Formula, Space group, Method, Remark, Result, experimental value
Ag2ZrF6, P42/mnm, r²SCAN, has imaginary modes, high-frequency dielectric constant 2.46; ionic permittivity 5.48; optical index n 1.57; optical birefringence 0.025; reflectivity below the band gap 0.049; electronic contribution to the polarizability 11.8 Å³ per formula unit, -
ScBaSe2F, "P4/mmm, tetragonal", HSE06, -, high-frequency dielectric constant 5.68; optical index n 2.38; optical birefringence 0.444; reflectivity below the band gap 0.167; electronic contribution to the polarizability 17.4 Å³ per formula unit, -
lanthanum copper titanium oxide (La2CuTiO6), "P21/c, monoclinic", HSE06, -, high-frequency dielectric constant 4.94; optical index n 2.22; optical birefringence 0.044; reflectivity below the band gap 0.144; electronic contribution to the polarizability 16.7 Å³ per formula unit, -
zinc(II) oxide (ZnO), "P3m1, trigonal", r²SCAN, -, high-frequency dielectric constant 4.42; ionic permittivity 4.74; optical index n 2.10; optical birefringence 0.009; reflectivity below the band gap 0.126; electronic contribution to the polarizability 3.00 Å³ per formula unit, "ZnO (P63mc): electronic permittivity = 3.7 (optical frequencies); ZnO (hexagonal, P63mc): size of the birefringence = 0.016 (at 589 nm); ZnO (phase not stated): refractive index = 2.01 (single value)"